At the harmonic transition-state theory on RPBE//rev-vdW-DF2 level, the reaction NH3* → NH2* + H* on Ru(0001) precovered with 1.3 (EtCp) per nm² (1.59 nm² cell) (remark: any barrier to entering the layer is left out) shows a log10 γ (reaction probability per gas-phase collision with the surface, no blocking by the layer, 300 °C) of -10.2.